compound  symmetry  method  density [g/cm³]  energy above competing phases [meV/atom]  cohesive energy [eV/atom]  observed
PbO  C2/c  r2SCAN+rVV10  9.78  25  4.22  PbO (litharge (tetragonal), P4/nmm): density = 9.3 g/cm³; PbO (phase not stated): cohesive energy = 662 kJ/mol (heats of formation)